Computed values

Task: estimate the r2SCAN meta-GGA result for SrAu2In2 (Pnma).
Answer: magnetic moment 0.00 μB per atom

Task: estimate the r2SCAN meta-GGA result for CaNi2Al (P63/mmc).
Answer: magnetic moment 0.00 μB per atom

Task: estimate the r2SCAN+rVV10 result for Pr2InTe (R-3m) (remark: 4f moments left out).
Answer: magnetic moment 0.00 μB per atom

Q: What does r2SCAN meta-GGA give for RbNpO3 (Pm-3m) (remark: the magnetic order is undecided)?
A: The magnetic moment is 0.40 μB per atom.

Task: estimate the r2SCAN+U result for CaNiO2 (R-3m).
Answer: magnetic moment 0.00 μB per atom

Q: What does r2SCAN meta-GGA give for Ti2CuGa (P4/mmm) (remark: the magnetic order is undecided)?
A: The magnetic moment is 0.45 μB per atom.

Q: What does r2SCANh give for Mg8Cd7SnO16 (P-1)?
A: The magnetic moment is 0.00 μB per atom.

Task: estimate the r2SCAN meta-GGA result for Li7NbO6 (R3).
Answer: magnetic moment 0.00 μB per atom